Calculated properties

Formula	Space group	System	Theory	Result
barium iron niobate	Amm2	+0.8% biaxial strain in the (001) plane	PBE	density of states within about 0.2 eV of the Fermi level 0.233 states/eV per atom; spin polarisation near the Fermi level -56.35 %; largest spin moment on one atom 3.576 μB; energy relative to the unstrained cell 1.007 meV/atom; mean in-plane stress, positive in tension 1.795 GPa
Hg₂MgS₃	P3m1	-	LDA	lowest optical phonon at the zone centre (negative if imaginary) 23.09 cm⁻¹
Al₃N₈Sc₅	R3̄m	-	SevenNet-l3i5+D3(BJ) (machine-learned potential)	bulk modulus 216 GPa
Cd₄O₄SbY	P4/mmm	-	LDA	elastic constant C44 30.59 GPa